* MoWS₂Te₂ [No. 156], substitutional bromine on the sulfur site (site 3 of 4), 8.33% Br doping: PBE+D3(BJ) (remark: doubtful) net spin magnetisation per cell 0.327 μB, maximum atom-resolved spin moment 0.081 μB